1. AuLi2PSe4 (space group I-42m): optB88-vdW highest zone-centre vibration of the computed cell 399.4 cm⁻¹
2. In4NP2As (space group Pm): GFN1-xTB (tight binding) highest zone-centre vibration of the computed cell 397.6 cm⁻¹
3. KRbCdSnCl6 (space group R3): PET-OMAD-S (machine-learned potential) highest zone-centre vibration of the computed cell 254.6 cm⁻¹
4. tetragonal Br1 H8 I1 N2 (space group P4mm): SevenNet-l3i5+D3(BJ) (machine-learned potential) highest zone-centre vibration of the computed cell 3109 cm⁻¹, energy of mixing from H4NI and H4NBr in the P4/nmm structure 2.884 meV/atom
5. Mg3ZnTe4 (space group P-43m): PBEsol highest zone-centre vibration of the computed cell 272.4 cm⁻¹, energy of mixing from ZnTe and MgTe in the F-43m structure 13.41 meV/atom
6. rhombohedral H1 Nb1 Se2 (space group R3m): rVV10 highest zone-centre vibration of the computed cell 1205 cm⁻¹
7. V2O5 (space group P-1), at 3 GPa: HISS highest zone-centre vibration of the computed cell 1146 cm⁻¹
8. rhombohedral Co3 Ir1 Sb4 Se3 Te1 (space group R3): HSE06 highest zone-centre vibration of the computed cell 292.5 cm⁻¹, energy of mixing from Ir4Sb4TeSe3 and Co4Sb4TeSe3 in the R3 structure -0.212 meV/atom
9. monoclinic ordered Sn₀.₁₂₅Ge₀.₁₂₅Si₀.₇₅ (space group Pm): GFN1-xTB (tight binding) highest zone-centre vibration of the computed cell 467.2 cm⁻¹, energy of mixing from SnSi3 and GeSi3 in the P2/m structure -33.61 meV/atom
10. monoclinic Br3 I1 O4 Sc4 (space group Cm): r2SCAN+D3(BJ) highest zone-centre vibration of the computed cell 602.8 cm⁻¹
11. tetragonal Br6 In2 Se1 (space group I4/m): HSE06 highest zone-centre vibration of the computed cell 209.7 cm⁻¹
12. In8Bi7P (space group F-43m): r²SCAN highest zone-centre vibration of the computed cell 244.2 cm⁻¹, energy of mixing from InP and InBi in the F-43m structure 35.41 meV/atom
13. cubic HgF₂: r²SCAN highest zone-centre vibration of the computed cell 245.3 cm⁻¹
14. Zr3N4 (space group C2/m): PBEsol highest zone-centre vibration of the computed cell 726.4 cm⁻¹
15. NaCN (space group Pnma): r2SCAN+D4 highest zone-centre vibration of the computed cell 2160 cm⁻¹
16. monoclinic Cu2 Ge1 S1 Te3 Zn1 (space group Cm): r²SCAN highest zone-centre vibration of the computed cell 301.2 cm⁻¹, energy of mixing from Cu2ZnGeTe4 and Cu2ZnGeS4 in the I-42m structure 28.11 meV/atom
17. tetragonal At2 Cs2 K2 O1 (space group I4/mmm): HSE06 highest zone-centre vibration of the computed cell 266.4 cm⁻¹
18. monoclinic Au3 Cl3 Cs3 K1 Rb2 (space group Cm): r²SCAN highest zone-centre vibration of the computed cell 119.6 cm⁻¹, energy of mixing from CsRbAuCl and CsKAuCl in the R3m structure 0.836 meV/atom
19. monoclinic C2 Cd1 N4 Sr1 (space group P2/m): PBEsol highest zone-centre vibration of the computed cell 2065 cm⁻¹, energy of mixing from CdCN2 and SrCN2 in the R-3m structure 19.67 meV/atom
20. AuCaSb (space group F-43m): PET-MAD-S 1.6 (machine-learned potential) highest zone-centre vibration of the computed cell 213.6 cm⁻¹
21. monoclinic lead hafnium oxide PbHfO₃ (space group C2/m): r²SCAN highest zone-centre vibration of the computed cell 632.5 cm⁻¹
22. cubic titanium oxide TiO₂ (space group Pa3̄), same cell size and shape as GeO₂: r²SCAN highest zone-centre vibration of the computed cell 789.4 cm⁻¹
23. tetragonal intermetallic Sc₂PdZn (space group P4/mmm): PET-OMat-S (machine-learned potential) highest zone-centre vibration of the computed cell 250.9 cm⁻¹
24. CuAlI4 (space group I-4): r²SCAN highest zone-centre vibration of the computed cell 341.0 cm⁻¹